With rev-vdW-DF2, we obtain for CH3CH(CH3)NC* on Ni(111) a shortest adsorbate-to-substrate C–Ni bond distance of 1.93 Å, a longest intra-adsorbate C-N bond length of 1.45 Å and an internal C-C bond length of the adsorbate of 1.53 Å. Calculations on HCHO adsorbed on a bare NiAl(110) slab (non-dissociative adsorption, θ = 1.08 nm⁻²) with vdW-DF2 yield a shortest C(adsorbate)-Ni(surface) bond length of 1.98 Å. With rev-vdW-DF2, we obtain for SiC on Ni-terminated δ-Ni2Si(100), indexed with b < a < c (remark: the surface itself rearranges) a shortest adsorbate-to-substrate C–Ni bond distance of 1.86 Å, a shortest adsorbate-to-substrate C–Si bond distance of 2.07 Å, a shortest adsorbate-to-substrate Si–Ni bond distance of 2.40 Å, a shortest bond from adsorbate Si to surface Si of 2.49 Å and a C-Si bond length of the adsorbed species of 1.93 Å.